Simulation summary

Compound & System & Method & Remark & Nearest-neighbour Br_ads–Si_surf distance [Å] & Longest intra-adsorbate W-Br bond length [Å] \\
\hline
WBr5(ads) on Si-terminated t-WSi2(112) (Cl precoverage = 6.4 nm⁻²) & 1.24 nm² cell & rev-vdW-DF2 & the surface itself rearranges; the layer rearranges into a higher form than its reference, and a lower one may exist; the layer has a lower arrangement that the search missed; may include a further rebuilding of the surface & 2.42 & 2.74 \\